Computed values

r2SCAN shifted to the HSE06 gap + spin-orbit coupling run on CaCl₆Na₂Pb [R3] finished: refractive index at 589 nm (across c) = 1.83, refractive index at 589 nm (along c) = 1.81
r2SCAN+rVV10 shifted to the HSE06 gap run on Ca₂Se₅Sn₂ [Cmc2₁] finished: refractive index at 589 nm (along a) = 3.16, refractive index at 589 nm (along b) = 2.90, refractive index at 589 nm (along c) = 3.17
r2SCAN+rVV10 shifted to the HSE06 gap run on C₂₂H₈F₈ [P1̄] finished: refractive index at 589 nm (at 19° from b) = 1.52, refractive index at 589 nm (at 27° from a) = 1.99, refractive index at 589 nm (at 35° from c) = 2.32
r2SCAN shifted to the HSE06 gap run on Cu₃MgO₁₄V₄ [P1] finished: refractive index at 589 nm (at 45° from a) = 1.94, refractive index at 589 nm (at 43° from b) = 2.15, refractive index at 589 nm (at 31° from c) = 2.16
r2SCAN shifted to the HSE06 gap run on F₆HKPb [P1] finished: refractive index at 589 nm (at 31° from c) = 1.46, refractive index at 589 nm (at 59° from a) = 1.49, refractive index at 589 nm (at 43° from b) = 1.54
r2SCAN shifted to the HSE06 gap + spin-orbit coupling run on FrPo₂Sc [P6₃/mmc] finished: refractive index at 589 nm (across c) = 2.97, refractive index at 589 nm (along c) = 2.89
r2SCAN+rVV10 shifted to the HSE06 gap run on C₃H₆N₈ [P1̄] finished: refractive index at 589 nm (at 33° from b) = 1.54, refractive index at 589 nm (at 5° from a) = 1.92, refractive index at 589 nm (at 25° from c) = 2.00
r2SCAN+rVV10 shifted to the HSE06 gap run on As₂PdRb₄S₈ [P1̄] finished: refractive index at 589 nm (at 39° from a) = 2.10, refractive index at 589 nm (at 47° from c) = 2.12, refractive index at 589 nm (at 43° from c) = 2.35
r2SCAN+U shifted to the HSE06 gap run on V3O5F [Pc] finished: refractive index at 589 nm (at 8° from c) = 2.73, refractive index at 589 nm (nearly perpendicular to the bc plane) = 3.24, refractive index at 589 nm (along b) = 3.28
r2SCAN shifted to the HSE06 gap run on Bi₂Cu₂O₂SeTe [P4mm] finished: refractive index at 589 nm (across c) = 4.54, refractive index at 589 nm (along c) = 4.56
r2SCAN+rVV10 shifted to the HSE06 gap run on C₁₂H₁₆O₆ [P1̄] finished: refractive index at 589 nm (at 44° from c) = 1.54, refractive index at 589 nm (at 51° from c) = 1.56, refractive index at 589 nm (at 35° from a) = 1.66
r2SCAN shifted to the HSE06 gap run on Sr2GdCu2NbO8 [I4/mcm] finished: refractive index at 589 nm (across c) = 2.50, refractive index at 589 nm (along c) = 2.13
r2SCAN+rVV10 shifted to the HSE06 gap run on ZrSnF6 [Cmme] finished: refractive index at 589 nm (along a) = 1.79, refractive index at 589 nm (along b) = 1.77, refractive index at 589 nm (along c) = 1.74
r2SCAN+U shifted to the HSE06 gap run on Na2Ni(SO4)2·4H2O [P21/c] finished: refractive index at 589 nm (at 23° from c) = 1.54, refractive index at 589 nm (at 33° from a) = 1.55, refractive index at 589 nm (along b) = 1.55; vs lab value: refractive index = 1.513 (at 589 nm, least principal value)
r2SCAN shifted to the HSE06 gap run on KCuPO₄·H₂O [P2₁/c] finished: refractive index at 589 nm (at 30° from c) = 1.59, refractive index at 589 nm (at 27° from a) = 1.67, refractive index at 589 nm (along b) = 1.68
r2SCAN+rVV10 shifted to the HSE06 gap run on Br₂C₂O₄Pb₂ [C2/m] finished: refractive index at 589 nm (at 37° from a) = 2.15, refractive index at 589 nm (along b) = 2.25, refractive index at 589 nm (at 32° from c) = 2.26
r2SCAN+rVV10 shifted to the HSE06 gap run on Tb6RhBr10 [P-1] finished: refractive index at 589 nm (at 14° from a) = 1.74, refractive index at 589 nm (at 36° from c) = 2.04, refractive index at 589 nm (at 56° from b) = 2.28
r2SCAN+rVV10 shifted to the HSE06 gap run on Rb₃Se₃TaTe [R3m] finished: refractive index at 589 nm (across c) = 2.31, refractive index at 589 nm (along c) = 2.36
r2SCAN+rVV10 shifted to the HSE06 gap run on S₄Te₃Y₄ [C2/m] finished: refractive index at 589 nm (along b) = 2.83, refractive index at 589 nm (at 50° from a) = 2.95, refractive index at 589 nm (at 37° from c) = 4.20
r2SCAN+rVV10 shifted to the HSE06 gap run on Ca3PuBr8 [R-3m] finished: refractive index at 589 nm (across c) = 1.96, refractive index at 589 nm (along c) = 1.76
r2SCAN shifted to the HSE06 gap + spin-orbit coupling run on O₆PbPtPu [P3̄1c] finished: refractive index at 589 nm (across c) = 2.59, refractive index at 589 nm (along c) = 2.43
r2SCAN shifted to the HSE06 gap + spin-orbit coupling run on Br₂CdCl₂Tl₂ [Ama2] finished: refractive index at 589 nm (along a) = 2.16, refractive index at 589 nm (along b) = 2.12, refractive index at 589 nm (along c) = 2.14
r2SCAN+rVV10 shifted to the HSE06 gap run on C₁₀H₁₃NO₃ [P1̄] finished: refractive index at 589 nm (at 3° from a) = 1.57, refractive index at 589 nm (at 9° from b) = 2.09, refractive index at 589 nm (nearly perpendicular to the ab plane) = 2.12
r2SCAN shifted to the HSE06 gap run on LaTaO₄ (lanthanum tantalate) [I4₁/a] finished: refractive index at 589 nm (across c) = 2.04, refractive index at 589 nm (along c) = 2.00